According to rev-vdW-DF2, the reaction Ru(PhEt)* → Ru* + PhEt* on Ru(0001) (PhEt: ethylbenzene) (remark: this method missed its lab check; DFT didn't follow the whole path) has an intrinsic activation energy of the surface step, from the adsorbed reactant of 0.77 eV. At the PBE0-D3(BJ) level, the gas-phase reaction Ti(nPr)(OMe)3 → TiH(OMe)3 + propene (remark: not checked against measurements) shows a one-step enthalpic barrier at 298 K of 144.2 kJ mol⁻¹ and an entropy of activation at 298 K and 1 bar (one step) of -25 J/(mol K). According to HSE06 on r2SCAN geometries, a Ga atom (bonded to 5 O; 3.58 Å from the defect) at an O vacancy holding one H (charge -1; as H on metal; the missing O was bonded to 3 Ga; nearest metals Ga at 1.6 Å, Ga at 1.8 Å, Ga at 2.1 Å, Ga at 3.4 Å and Ga at 3.4 Å) in a-GaZnO (Ga:Zn = 5:1) (remark: such values missed their lab check; a learned potential made the glass; metals trap two of the electrons, and in HSE06 such forms are almost never as stable as charge +1) has a ⁷¹Ga quadrupolar coupling constant C_Q of -14.4 MHz. According to transition-state theory on rev-vdW-DF2//r2SCAN+rVV10, the etch step (*Si)2(*SiF)SiF + HF(g) → (*Si)(*SiF)SiF2 + *SiH (HF breaking the Si-Si back bond; biaxially strained by -2%) on F-terminated Si(100)-(2×1) (one F per dimer atom) (simulation box with 1.14 nm² in-plane area) (remark: r2SCAN+rVV10 missed its lab check on barriers) has a log10 of the reaction rate per free site in s⁻¹ from the gas phase at 1 Torr and 25 °C of -15.9, a log10 of the reaction rate per free site in s⁻¹ from the gas phase at 1 Torr and 250 °C of -7.9, a log10 of the reaction rate per free site in s⁻¹ from the gas phase at 1 Torr and 600 °C of -3.5, a log10 of the elementary-step rate constant in s⁻¹ from the adsorbed state at T = 25 °C of -11.3, a log10 of the elementary-step rate constant in s⁻¹ from the adsorbed state at T = 250 °C of -1.2 and a log10 of the elementary-step rate constant in s⁻¹ from the adsorbed state at T = 600 °C of 4.2. According to DD-r2SCAN, a nearest-neighbor V_O–V_O pair in β-gallia in C2/m, no. 12 (at O sites with 3 Ga neighbors (average 1.91 Å) and 3 Ga neighbors (average 1.87 Å), spin moment 1 μB in the +3 charge state and 0 μB in the +2 charge state, with the +3 charge state in a metastable structure) (remark: one charge is never the lowest (negative U); the pair isn't bound at some charges; such barriers missed their lab check, and real ones can be far lower) has a classical activation energy for electron capture at charge +3, from the CC diagram of 1.10 eV and a Marcus barrier for conduction-band electron capture by the +3 charge state of 0.97 eV. According to r2SCAN+rVV10, the reaction Si-CH3 + HF → Si-F + CH4 of one molecule with one Si-CH3 bond in carbon-doped oxide (SiCOH) with two CH3 for every three Si (amorphous Si27C18O45H54 model) (product configuration for a single 1.83 Å bond chosen for a low saddle-point energy, initial neighbours 3 O and 1 C for the attacked Si, 3 H and 1 Si for the leaving C, angles to the bond at the latter 110°, 111° and 113°) (remark: the glass is a bond-switching model) has a Si–F distance (attacked atom to the molecule's F) of 1.58 angstrom. According to harmonic transition-state theory on rev-vdW-DF2, the elementary step CNH* + * → NH* + C* on W(110) (remark: this method missed its lab check on barriers) has a decadic logarithm of the forward rate coefficient in s⁻¹ at 200 °C of 3.6, a decadic logarithm of the forward rate coefficient in s⁻¹ at 300 °C of 5.3, a decadic logarithm of the forward rate coefficient in s⁻¹ at 400 °C of 6.4 and a base-10 logarithm of the per-site reverse rate constant in s⁻¹ at 300 °C and unit coverages of -5.8. According to r2SCAN+rVV10, SiH3(NEt2) adsorbed on bare Ir(111) (coverage 0.98 per nm², reacted: split into SiC4H10N (on Ir) and 3 × H (on Ir), 3 Si-H bonds opened) has a shortest interfacial Si-Ir bond, adsorbate Si to substrate Ir of 2.29 angstrom and a shortest interfacial H-Ir bond, adsorbate H to substrate Ir of 1.59 angstrom. According to ωB97X-D3(BJ), gaseous MoO2Br2⁺ (doublet, cation of: dibromodioxomolybdenum) has a distance between the central Mo atom and a coordinating O atom of 1.639 angstrom, a distance between the central Mo atom and a coordinating Br atom of 2.443 angstrom, an angle Br-Mo-Br of 77 °, a θ_min(Br–Mo–O) of 117 °, a maximum Br-Mo-O angle of 118 ° and an angle O-Mo-O of 108 °. According to detailed balance with unit sticking on r2SCAN+rVV10//rev-vdW-DF2, HCHO adsorbed at the (011) face of IrSi with Si termination (axis convention b < a < c) (remark: the same calculation in rev-vdW-DF2 missed its lab check on binding energies) has a log10(k_des/s⁻¹) at 200 °C of -4.7, a log10(k_des/s⁻¹) at 300 °C of -0.9 and a log10(k_des/s⁻¹) at 400 °C of 1.8. At the optB88-vdW//PBE0-D3(BJ) level, the gas-phase reaction Sc(N(CH3)2)3 → Sc(CH3NCH2)(N(CH3)2) + HN(CH3)2 (remark: the same calculation in ωB97M-V missed its lab check on main-group barriers; the saddle lies below the separated products) shows an enthalpy barrier at 298 K for one step of 141.2 kJ mol⁻¹. At the rev-vdW-DF2//r2SCAN+rVV10 level, the reaction O(surface) + F2(g) → 2 F(surface) + 1/2 O2(g) on initially bare rutile-phase TiO2(110) with O replaced by F (2 F per O) at an areal density of 5.2 O nm⁻² (periodic surface cell, 1.15 nm² in area) (remark: not checked against measurements; sensitive to the slab's thickness) shows an integral reaction energy at this coverage, averaged from zero coverage of -4.33 eV. According to PBE0-D3(BJ)/SMD//B3LYP-D4, the aqueous cleavage of the Si-O bond of Si(OH)3-OSO2OH (a cluster model of SiO2 in sulfuric acid) by OH⁻ (3 additional explicit water molecules, 1 M etchant, associative mechanism) (remark: this method missed its lab check) has a ΔG‡ at 25 °C (maximum rise in G from the reactants or any prior minimum) of 44.4 kJ mol⁻¹ and a log₁₀(k_TST/s⁻¹) per bond (25 °C, [etchant] = 1 M) of 5.0. According to LAK on r2SCAN geometries, an O atom (bonded to 1 In, 1 Ga and 2 Zn; 2.62 Å from the defect) at interstitial H (charge -1; as H on metal; nearest metals Zn at 1.7 Å, Ga at 1.8 Å, Zn at 2.7 Å, Ga at 2.9 Å and Zn at 3.0 Å) in amorphous InGaZnO4 (remark: such values missed their lab check; a learned potential made the glass; usually not the lowest form at this charge) has an oxygen-17 quadrupolar coupling C_Q of 2.32 MHz. According to RPBE, Si substituting for Al at the coincidence interface of Al-terminated θ-CuAl2(001) with O-terminated α-quartz SiO2(0001) (solute coverage 1 atom per 1.08 nm², 3:5 coincidence cell, 15° rotation, SiO2 strained 3.5% and -0.4%) (remark: the same calculation in r2SCAN missed its lab check; an idealized interface, with no sites tried inside the SiO2; the partner has distorted; the fracture surfaces are metastable; the conductor would break within itself first; the bare oxygen-rich face may have a lower form) has a solute-induced change in the work of separation per solute atom in the Rice-Wang model, solute on the CuAl2 side after fracture (negative = embrittling) of 0.19 eV. At the PBE0-D3(BJ) level, the gas-phase reaction Al(N(CH3)2)(C2H5)2 → AlH(C2H5)2 + CH3NCH2 (remark: the same calculation in ωB97M-V missed its lab check on main-group barriers; the saddle lies below the separated products) shows an enthalpy barrier at 298 K for one step of 153.6 kJ mol⁻¹ and an activation entropy at 298 K and 1 bar (one step) of -11 J/(mol K). According to r2SCAN+rVV10, a Si atom (bonded to N and 3 C) of intact adsorbed SiMe3(NMe2) on clean, distorted cubic TaN(100) surface (0.65 nm⁻² coverage) (remark: the thin slab distorts; the surface is metastable, as it has a lower form; at best metastable, as a reacted form is lower) has a bond distance R(Si–N) of 1.82 angstrom, a min. Si-C bond distance of 1.87 angstrom, a max. Si-C bond distance of 1.88 angstrom and a z coordinate relative to the highest non-hydrogen atom of the slab without adsorbate of 2.7 angstrom. According to HSE06-D3(BJ)//r2SCAN+rVV10, the reaction O-H* + Hf(NMe2)4 → O-Hf(NMe2)3* + HNMe2 (Hf(NMe2)4 = tetrakis(dimethylamido)hafnium) at a full inhibitor layer of methoxytrimethylsilane (bound by SiMe3(OMe) + H* → SiC3H9* + CH4O; 2.5 per nm²), less one molecule per cell, on a-HfO2 with an OH site density of 6.7 sites/nm² (1.19 nm² of surface per supercell) (remark: not checked against measurements; from a constrained structure, not a true saddle; one patch of a glass that a learned potential made) has a ΔE‡ relative to the separated reactants of -1.22 eV and a ΔETS = ETS(with inhibitor) − ETS(without inhibitor), best site on each surface of 0.84 eV. At the r2SCAN+rVV10 level, the reaction P-O + NH3 → P-NH2 + H-O of one molecule with one P-O bond in borophosphosilicate glass (BPSG) with 3 B and 2 P atoms per 14 Si atoms (Si28B6P4O75 cell) (at the saddle point for cleavage of one representative 1.57 Å bond between the attacked P, bound to 4 O, and the leaving O, bridging 1 P and 1 Si at 138°) (remark: the glass is a bond-switching model; the highest of 2 saddles; the H passes by way of another atom; a higher saddle may lie on the way) shows an imaginary frequency (rest of the glass fixed) of 1325 cm^-1, a P–O distance (attacked atom to leaving atom) of 1.65 angstrom, a P–N distance (attacked atom to the molecule's N) of 1.89 angstrom, a separation of the migrating hydrogen from the molecule-derived nitrogen of 1.28 angstrom and an O(leaving)–H(transferred) distance of 3.27 angstrom. According to PBE0-D3(BJ)//ωB97X-D3(BJ), the gas-phase dissociative ionization e⁻ + MoO2(NEtMe) → MoO(NEtMe)⁺ + O + 2 e⁻ (remark: not checked against measurements) has a reaction threshold energy from thermochemistry at 0 K of 13.52 eV. According to r2SCAN ΔSCF on r2SCAN+rVV10 geometries, a C atom (bonded to 3 H and N; one of 4 alike) of intact adsorbed W(NtBu)2(NMe2)2 on clean α-Al2O3(0001) slab (0.73 nm⁻² coverage) (remark: not checked against measurements) has a core-level C 1s binding-energy shift (relative to C bonded to 3 H and N in gaseous W(NtBu)2(NMe2)2) of -0.02 eV, an initial-state part of the C 1s shift (relative to C bonded to 3 H and N in gaseous W(NtBu)2(NMe2)2) of 0.88 eV and a final-state (screening) part of the C 1s shift (relative to C bonded to 3 H and N in gaseous W(NtBu)2(NMe2)2) of -0.90 eV. At the LAK on r2SCAN geometries level, an O atom (bonded to 3 Ga; 2.50 Å from the defect) at an O vacancy holding one H (charge +1; as H on metal; the missing O was bonded to 1 In and 2 Ga; nearest metals Ga at 1.8 Å, In at 2.0 Å, Ga at 2.7 Å, Ga at 3.0 Å and In at 3.2 Å) in a-InGaO (In:Ga = 1:1) (remark: such values missed their lab check; a learned potential made the glass) shows an oxygen-17 quadrupolar coupling C_Q of 4.62 MHz. At the HSE06 on r2SCAN geometries level, an In atom (bonded to 5 O and 1 H; to 6 O without the defect; 2.32 Å from the defect) at an O vacancy holding two H (charge +2; as one H on metal and a hydroxyl; the missing O was bonded to 4 In; nearest metals In at 2.0 Å, In at 2.2 Å, In at 2.3 Å, In at 2.5 Å and Ga at 3.5 Å) in amorphous In-Ga-Zn oxide (In:Ga:Zn = 3:1:2) (remark: such values missed their lab check, which had only other elements; a learned potential made the glass; includes a lasting rearrangement of the glass) shows a ¹¹⁵In quadrupolar coupling constant C_Q of -131 MHz. At the rev-vdW-DF2 level, the reaction Co(CO)* → Co* + CO* on Co/Si-terminated CoSi(100) (remark: this method puts whole depositions too far uphill) shows a ΔE_rxn (species adsorbed separately) of 0.09 eV. According to HSE06, wurtzite GaN alloyed with Ca and Zr at 25% and 25% of the cation sites, respectively (fully relaxed, single Ga24Ca12Zr12N48 SQS) (remark: not checked against measurements) has an electromechanical coupling factor kt² of 17.1 %. At the ωB97M-V with measured sublimation enthalpies and rev-vdW-DF2's formation energy of the solid level, the reaction 4 [Al(N(CH3)2)3]2(g) + TaI5(g) → Al3Ta(s) + 5 Al(N(CH3)2)2I(g) + 7 HN(CH3)2(g) + 7 CH3NCH2(g) (remark: this method missed its lab check) shows a reaction enthalpy ΔH at T = 298 K of 16.56 eV. At the ωB97M-V//PBE0-D3(BJ) level, the gas-phase reaction Zn(vinyl)2 → ZnH(vinyl) + C2H2 (remark: not checked against measurements) shows an enthalpy of reaction at 298 K of 159.7 kJ mol⁻¹, a Gibbs free energy of reaction at 298 K and 1 bar of 120 kJ mol⁻¹, a Gibbs free energy of reaction at 500 K and 1 bar of 91 kJ mol⁻¹ and a Gibbs free energy of reaction at 700 K and 1 bar of 61 kJ mol⁻¹. At the RPBE//r2SCAN+rVV10 level, the etch step (*O)3SiCl + HF(g) + H2O(g) → (*O)3SiF + HCl(g) + H2O(g) (HF replacing Cl, with H2O as the proton's relay) on (101) surface of α-cristobalite SiO2 with a single-silanol density of 4.9 nm⁻² (simulation box with 1.63 nm² in-plane area) (remark: not checked against measurements) shows an energy of co-adsorption of both molecules prior to reaction (exothermic negative) of -0.74 eV, a ΔE (separated reactants → separated products) of -0.50 eV and a ΔE_rxn (separated reactants → separated products, best site found) of -0.57 eV. At the ωB97X-D3(BJ) level, an intermediate in the gas-phase exchange of ligands between BCl3 and AlH(CH3)2 to give BHCl2 and Al(CH3)2Cl (singlet, both breaking and forming bonds present) shows a r(B–Cl) of the scissile bond of 2.01 angstrom, a Mayer bond order (MBO) of the B–Cl bond cleaved during the reaction of 0.70, a r(Al–H) of the scissile bond of 1.81 angstrom, a Mayer bond order (MBO) of the Al–H bond cleaved during the reaction of 0.34, a boron–hydrogen distance for the bond that the reaction forms of 1.26 angstrom and a bond order (Mayer) of the B–H bond formed on going from reactants to products of 0.62. According to HSE06 on r2SCAN geometries, Cu migration by the interstitial mechanism in V2N in P-31m (remark: not checked against measurements; a hybrid on so coarse a k-mesh is unreliable in a metal) has a migration barrier within the (001) plane of 1.49 eV. At the ωB97M-V/SMD//B3LYP-D4 level, the aqueous cleavage of the Ge-Ge bond of Ge(OH)2-Ge on an edge of a ten-atom cage cut from germanium and capped with H, as on a (100) face (a cluster model of germanium) by HF (3 further explicit waters, etchant at 1 mol/L, associative path) (remark: this method missed its lab check) shows a Gibbs energy change ΔG for forming the prereaction complex from the separated reactants at 25 °C of 10.6 kJ mol⁻¹, a Gibbs activation energy ΔG‡ of TS1 measured from the separate reactants (2 H transfers with formation of the Ge-F bond, 25 °C) of 68.3 kJ mol⁻¹, a Gibbs free energy at 25 °C of adduct intermediate Int1 referenced to the infinitely separated reactants of 67.6 kJ mol⁻¹, a free energy of the second transition state (Ge–Ge bond breaking) with respect to the isolated reactants at 25 °C of 117.0 kJ mol⁻¹, a Gibbs free energy change at 25 °C from the separated reactants to the second intermediate, with the bond broken and a new group bonded to the central atom of 116.0 kJ mol⁻¹ and an INT3 free energy at 25 °C referenced to infinitely separated reactants (after bond scission, with a new group on the reaction center) of 122.1 kJ mol⁻¹. At the rev-vdW-DF2 level, Si-terminated PtSi(011) with C at the transition state for inward diffusion (axes b < a < c, 1.3 C atoms/nm², between its most stable site on the surface and that up to 2.37 Å deep) (remark: the saddle leads to a state with a displaced host atom) shows a maximum displacement of the host atoms of 1.55 angstrom and an energy penalty for host lattice deformation of 2.36 eV.